| Crystal | Space group | Method | Remark | Magnetic moment per atom [μ_B/atom] |
|---|---|---|---|---|
| BaY3Si2 | C2/m | DFT-r2SCAN | the magnetic order is undecided | 0.10 |